4H-silicon carbide [P6_3mc], magnesium-scandium pair (Mg_Si–Sc_Si), 4H polytype, charge -1, spin 1, on the hexagonal site of Si and the quasi-cubic site of Si, about C1 symmetry, nucleus: Si with 4 C at 1.85 to 1.89 Å, 3.44 Å from the atom with the most spin / hybrid DFT (HSE06) (remark: the ground state is unsure) / integrated spin magnetization in the atom's Voronoi volume 0.003 electrons / N_s↑ − N_s↓ in the atom's PAW sphere -0.003 electrons / atomic p spin population ρ_p (PAW sphere) -0.005 electrons / d contribution to the site's PAW-sphere spin magnetisation 0.010 electrons